DFT results

Crystal  Space group  System  Theory  Remark  Result
Ni2Al3  P-3m1  I migration by the interstitial mechanism, at rest I takes a site of Al and pushes that atom out, at the highest saddle for diffusion along [001], I next to 6 Ni and 7 Al, host Al displaced off the lattice sites  r²SCAN  -  nearest I–Ni separation 2.46 angstrom; nearest I–Al separation 2.93 angstrom; d(I–V_Al) with the vacancy at the nearest ideal Al site 0.15 angstrom
otherwise H-covered Ge(001)-2×1  -  reaction SiCl4(g) → SiCl3* + Cl* (dissociative adsorption; SiCl3 goes to the Ge atom and Cl to the Sn atom) at neighbouring atoms of two dimers in one row (bare Ge and bare Sn), 2.56 nm² cell  RPBE//r2SCAN+rVV10  not checked against measurements  E_ads before reaction (negative = bound) 0.38 eV; reaction energy with the separated reactants as the zero of energy, to the product -0.60 eV
ZrN(100)-supported Sn_5 cluster (bare support)  -  no reaction with the surface  r2SCAN+rVV10  this method missed its lab check  energy difference between heaped or upright and flat-lying structures (former minus latter) 0.59 eV
O vacancy decorated with 2 H atoms in the interfacial region of Al2O3 on GaN(0001)  -  0.8 Å deep in a-Al2O3 on Ga-face GaN (0001), interface 1  HISS  one site in one model; the same calculation in HSE06 missed its lab check  E(+2/0) − EV, with EV of GaN 2.70 eV
tetragonal SrTiO3  I4/mcm, no. 140  mercury on the titanium site (HgTi), spin magnetic moments of 1 and 0 μB in charge states -1 and -2, respectively  DD-r2SCAN  one charge is never the lowest (negative U); depends on the cell's size; may include a distortion of the host itself  mass-weighted atomic displacement between the relaxed -1 and -2 charge states 3.67 amu^½ Å; maximum atomic displacement between charge states -1 and -2 0.35 angstrom
formation of OH* and H* from H2O* on the Ru(10-15) slab with Cp preadsorbed at a surface density of 1.8 nm⁻²  -  periodic surface cell of 1.69 square nanometres  r2SCAN+rVV10//rev-vdW-DF2  the same calculation in rev-vdW-DF2 missed its lab check on clean surfaces' barriers; any barrier to entering the layer is left out  transition-state energy relative to the gas-phase reactant -0.11 eV
interstitial F near the interface of SiO2 on Si(001) (model 2)  -  1.3 Å into the Si from interface 1, bonded to 2 Si at charge +1, bonded to 1 Si at charge -1  TASK  one site in one model; shallow levels aren't counted; includes a wider rearrangement of the stack; its rebonding leaves an atom further out short of a bond; the defect moves or rebonds away from this site; its depth differs with its charge  most stable defect charge state with the Fermi energy at the top of the silicon valence band 1 e; stable charge q with the Fermi energy at the bottom of the Si conduction band -1 e
interstitial H near the HfO2/Ge(001) interface  -  0.2 Å into the amorphous HfO2 from interface 1, the upper (001) face of Ge against HfO2, bonded to 1 O at charge +1, bonded to 1 O at charge -1  TASK  one site in one model; includes a wider rearrangement of the stack; the H stays a proton, with its electrons on the stack's own atoms; its depth differs with its charge; the same calculation in HSE06 missed its lab check  energy of the +1/-1 charge transition level above the valence-band maximum of germanium 0.58 eV
interstitial O near the interface of SiO2 on 4H-SiC(11-20)  -  7.4 Å into the 4H-SiC from interface 2, bonded to 1 C + 1 Si at charge 0, bonded to 4 Si at charge -2  HSE  one site in one model; shallow levels aren't counted  equilibrium defect charge at EF − EV = 0, referenced to the 4H-SiC valence band 0.00 e; q at EF = E_CBM (4H-SiC) -2 e
Mo(110)/w-Al0.67Sc0.33N(0001)/Mo(110) capacitor in short circuit  -  8 cation planes thick, ordered alloy with zigzag chains of the rarer cation, bcc Mo strained to fit the film, single domain, with Y in place of all the outermost cations at its top interface, polarized away from the top interface, planes counted from the interface that the polarization points away from  r2SCAN+rVV10  not checked against measurements  DOS at the Fermi level in cation layer 1 0.58 per eV per cation; DOS at the Fermi level in cation layer 2 0.10 per eV per cation; DOS at the Fermi level in cation layer 3 0.013 per eV per cation; DOS at the Fermi level in cation layer 4 0.0022 per eV per cation; DOS at the Fermi level in cation layer 5 0.00054 per eV per cation; DOS at the Fermi level in cation layer 6 0.0015 per eV per cation
O vacancy near the amorphous La2O3/amorphous SiO2 interface  -  0.3 Å into the amorphous SiO2 from interface 1, total charge 0, reaction: the O vacancy + H2 → 2 H on its cations  RPBE  one path at one site in one model; the H2 is bound to the site; not checked against measurements  energy of the transition state relative to the final state 0.76 eV
a Ge dangling bond (backed by two Si and one Ge) near the interface of SiO2 on relaxed Si0.25Ge0.75(001)  -  0.9 Å into the Si0.25Ge0.75 from interface 1, total charge 0, reaction: Ge-H + H2O → Ge-OH + H2  r2SCAN + transition-state theory with a kT/h prefactor  one path at one site in one model; an end point may not be fully relaxed; the products have a lower arrangement; not checked against measurements  decadic logarithm of the ZPVE-corrected rate constant of the reverse reaction in s⁻¹ at 125 °C 0.5; decadic logarithm of the ZPVE-corrected rate constant of the reverse reaction in s⁻¹ at 400 °C 5.8
HfN  Fm-3m, no. 225  iodine interstitial (I_i), lowest-energy site, I kicks out N and occupies its site, I coordinated by 6 Hf and 12 N, host N displaced off-lattice, I referenced to HI with H2 as by-product  r²SCAN  not checked against measurements; the lowest interstitial has a host atom off its site, which may take a high barrier to reach; the small cell strains the interstitial, raising its energy  solution energy E_sol excluding zero-point energy 14.26 eV; ZPE-corrected solution energy 14.29 eV
zircon-type ZrSiO4  -  iridium on the silicon site (IrSi)  DD-RSH-CAM  -  spectral width of the emission at T = 300 K (h⁺ capture, initial q = -1) 0.68 eV
hydroxylated anatase TiO2 (001) facet with 4.7 singly coordinated OH groups per nm²  -  Br atom (bonded to Hf, and to Ti of the surface; one of 4 alike) of intact adsorbed HfBr4, 0.78 nm⁻² coverage  PBEsol ΔSCF on r2SCAN+rVV10 geometries  not checked against measurements; the real surface's full reconstruction is left out  Br 3d5/2 core-level shift (CLS) from the line of Br bound to Hf in gas-phase HfBr4 -2.05 eV
amorphous phase of In-Ga-Zn-O with 5:1:6 cation stoichiometry  -  O atom (bonded to 4 In at 2.16 to 2.26 Å), melt-quench model no. 6, without defects  HSE06 on r2SCAN geometries  such values missed their lab check; a learned potential made the glass  ¹⁷O QCC (C_Q) 1.93 MHz
sinoite (Si2N2O)  -  boron–nitrogen complex (BSi–NO), charge +1, spin 1/2, about C1 symmetry, nucleus: N with 1 N at 1.53 Å and 1 Si at 1.75 Å, part of the defect and with the most spin  HSE  -  ¹⁴N isotropic hyperfine coupling constant 20.8 MHz; nitrogen-14 anisotropic hyperfine parameter (A∥ − a)/2 42.3 MHz; ¹⁴N quadrupole coupling constant e²qQ/h -6.33 MHz; η_EFG 0.45; net unpaired spin inside the atomic Voronoi polyhedron 0.852 electrons; local s-channel spin population (PAW-sphere projection) 0.018 electrons
(-111)-oriented monoclinic HfO2 after surface hydroxylation (2.3 × 10¹⁴ terminal and 2.3 × 10¹⁴ bridging OH groups/cm²)  -  C atom (bonded to 3 H and N; one of 6 alike) of intact adsorbed ZrCp(NMe2)3, 0.76 nm⁻² coverage  r2SCAN ΔSCF on r2SCAN+rVV10 geometries  not checked against measurements  C 1s binding energy shift with respect to C bound to 3 H and one N in gas-phase CpZr(NMe2)3 0.06 eV; initial-state part of the C 1s shift (relative to C bonded to 3 H and N in gaseous ZrCp(NMe2)3) 0.92 eV
fluorinated monoclinic ZrO2(-111) surface at a F coverage of 18.0 nm⁻²  -  reaction Zr(CF3COO)2* + F* + CF3COOH(g) → Zr(CF3COO)3* + HF(g) at a top Zr atom (originally bonded to 6 F; already out on the surface, 6.4 Å from its lattice site), surface: rebuilt, cell area: 1.33 nm²  HSE06-D3(BJ)//r2SCAN+rVV10  not checked against measurements; includes a rearrangement of the surface; the surface has many rebuilt forms, and lower ones may exist; the surface is metastable, as it has a lower form  energy of reaction for ligand uptake -0.34 eV
amorphous In-Ga-Zn oxide (In:Ga:Zn = 4:1:1)  -  O atom (bonded to 2 In and 1 Zn; 2.88 Å from the defect) at an O vacancy holding one H (charge -1; as H on metal; the missing O was bonded to 4 In; nearest metals In at 1.8 Å, In at 2.1 Å, In at 2.5 Å, In at 2.5 Å and Ga at 3.4 Å)  r²SCAN  not checked against measurements; a learned potential made the glass; it may ionize in a larger cell; metals trap two of the electrons, and in HSE06 such forms are almost never as stable as charge +1; without the cell's charged background, about 0.2 eV higher per unit of positive charge; with the core hole its sign may differ  initial-state O 1s core-level binding energy shift relative to the O average in the defect-free film -0.27 eV; initial-state O 1s core-level binding energy shift relative to the same atom in the defect-free structure 0.06 eV
hydroxyl-terminated α-Al2O3(0001) (15.3 μ-OH/nm²)  -  band of the O-H stretch of weakly hydrogen-bonded OH bonded to two Al (the 2nd highest in wavenumber of 3 such; 2 modes per cell) at the reacting site after the step Ru(dmbd)(CO)3 → Ru(dmbd)(CO)2* + CO (dmbd = 2,3-dimethylbutadiene), slab model with a cell area of 1.4 nm²  r2SCAN+rVV10  such values missed their lab check in r2SCAN+rVV10; the product may have lower forms  intensity-weighted mean harmonic frequency 3798 1/cm; harmonic wavenumber ν̃ of the deuterated analogue (D instead of H) 2763 1/cm
amorphous ternary oxide containing indium and gallium in a mole ratio of 2 to 1  -  O atom (bonded to 1 In and 2 Ga; 3.44 Å from the defect) at interstitial H (charge +1; as a hydroxyl; nearest metals In at 2.6 Å, In at 2.8 Å, In at 2.8 Å, Ga at 3.3 Å and In at 3.6 Å)  LAK on r2SCAN geometries  such values missed their lab check; a learned potential made the glass  ¹⁷O QCC (C_Q) 5.35 MHz
NbN  Fm-3m, no. 225  strained along the (110) plane normal, no lateral cell relaxation  r²SCAN  in r2SCAN the structure is unstable, or nearly so, even before it's strained  E_strain at tensile strain ε = 36% 867.5 meV atom⁻¹; E_strain at tensile strain ε = 39% 967.6 meV atom⁻¹; E_strain at tensile strain ε = 42% 1067.5 meV atom⁻¹; E_strain at tensile strain ε = 45% 1166.3 meV atom⁻¹; E_strain at tensile strain ε = 48% 1263.6 meV atom⁻¹
hydroxylated m-ZrO2(-111) (2.3 terminal OH, 2.3 bridging OH and 2.3 H2O nm⁻²)  -  reaction O-H* + AlCl3 → O-AlCl2* + HCl (first ligand exchange), computational cell spanning 1.33 nm^2  rev-vdW-DF2//r2SCAN+rVV10  r2SCAN+rVV10 missed its lab check on barriers; a higher saddle may lie on the way; other bonds change too  reaction barrier with respect to the adsorbed initial state 1.03 eV; saddle-point energy relative to the reactant asymptote -2.01 eV; reverse barrier from the adsorbed products 0.41 eV; effective barrier with desorption included (largest climb from any state to a later one along the reaction path) 1.25 eV
(2×1)-reconstructed Si0.5Ge0.5(100) surface with every dimer atom capped by a single H  -  recoil ejection of SiH from the surface, kick 50° from the outward normal at a random open azimuth to the group SiH as a whole, which has 3 Si-Ge bonds to the surface and whose Si lies 1.47 Å below the highest atom, 1.22 nm² cell at 0 K, one trajectory after a recoil of 8.626 eV, the departing fragment being the kicked atoms with any ligands that hung on them, less any that have broken away  r2SCAN molecular dynamics  -  fragment magnetic moment from atomic-sphere integration, t = 144.02 fs 0.00 μ_B
rhombohedral BaTiO3  R3m  Ca on Ba's site  r2SCAN with HSE06 band edges  the carriers may be the host's own; a charge may not be stable; a further charge may be stable  most positive stable charge state 2 e
RhSi  Pnma, no. 62  chromium on the rhodium site (CrRh)  RPBE on r2SCAN geometries  not checked against measurements  defect formation energy of dissolved Cr, chemical potentials fixed by bulk Cr and bulk Rh 1.52 eV
bare (110)-oriented molybdenum surface  -  O atom (bonded to C and Hf) of intact adsorbed Hf(OtBu)4, 0.65 nm⁻² coverage  r2SCAN+rVV10  -  bonded O–C distance 1.42 angstrom; bonded O–Hf distance 1.94 angstrom; vertical position with respect to the top non-H surface atom prior to adsorption 3.8 angstrom
(101) face of alpha-cristobalite SiO2 carrying 4.9 hydroxyls per square nanometre as single silanols  -  Cr atom (in C5CrO5; bonded to 5 C, and to O of the surface) of the adsorbed product of the step Cr(CO)6 → Cr(CO)5* + CO, 0.61 nm⁻² coverage  PBEsol ΔSCF on r2SCAN+rVV10 geometries  its lab check passed, but had no case like this; its calibration, in a metal, may not carry over; the product may have lower forms; less sure for a transition metal in a compound  Cr 2p3/2 core-level binding energy (CLBE, from the surface's pre-adsorption vacuum level, aligned to one measured peak) 580.55 eV
pre-reactive complex for the protonolysis reaction Ti(CH3O)3F + CH3OH → Ti(CH3O)4 + HF in the gas phase  -  total electron spin 0  ωB97X-D3(BJ)  -  d(Ti–F) for the bond broken by the reaction 1.81 angstrom; MBO of the Ti–F bond that breaks in the reaction 0.85; d(H–O) for the bond broken by the reaction 0.97 angstrom; MBO of the H–O bond that breaks in the reaction 0.93; r(Ti–O) for the bond made in the reaction 2.36 angstrom; Mayer bond index of the Ti-O bond that the reaction creates 0.25
MoN  Pnma  Fe on N's site  PBEsol on r2SCAN geometries  not checked against measurements; the perfect host can distort, which makes this less sure  Fe impurity formation energy, referenced to bulk Fe and N2 4.96 eV
amorphous In-Ga-Zn oxide (In:Ga:Zn = 1:1:2)  -  O atom (bonded to 1 Ga and 2 Zn; 3.22 Å from the defect) at an O vacancy (charge +2; the missing O was bonded to 1 Ga and 3 Zn; nearest metals Zn at 2.1 Å, Zn at 2.3 Å, Ga at 2.9 Å, Zn at 2.9 Å and Zn at 3.4 Å)  r²SCAN  such values missed their lab check; a learned potential made the glass  ¹⁷O QCC (C_Q) 4.85 MHz; quadrupolar asymmetry 0.20